DFT results

compound  method  shortest adsorbate-to-substrate O–Ir bond distance [Å]  d(O–C) in the adsorbate [Å]  d(C–H) in the adsorbate [Å]
HCOO adsorbed on Ir(211)  rev-vdW-DF2  2.06  1.27  1.10